With r²SCAN, we obtain for HfPd3Ga2 (P-3m1, #164) an interband ε2 (0.5 eV) of 63, an interband ε2 (0.75 eV) of 32, an interband ε2 (1 eV) of 27, an interband ε2 (1.25 eV) of 22, an interband ε2 (1.5 eV) of 20 and an interband ε2 (2 eV) of 13.

With r²SCAN, we obtain for HfTiRuIr (F-43m, #216) an electrons per atom (filled shells, Hf 5d) of 3.0, a band centre from the Fermi level (filled shells, Hf 5d) of -3.77 eV, an electrons per atom (filled shells, Ti 3d) of 2.7, a band centre from the Fermi level (filled shells, Ti 3d) of -3.02 eV, an electrons per atom (filled shells, Ru 4d) of 7.4 and a band centre from the Fermi level (filled shells, Ru 4d) of -3.18 eV.

Calculations on Bi5Os2O12 (C2/m, #12) with r²SCAN yield a hole mass (at 18° from a) of 0.99 m_e, a hole mass (at 18° from the normal to the ab plane) of 2.0 m_e and a hole mass (along b) of 2.5 m_e.

With r²SCAN, we obtain for neptunium monosulfide (NpS) (Fm-3m, #225) a mean Bader charge (Np) of 1.54 e and a mean Bader charge (S) of -1.54 e.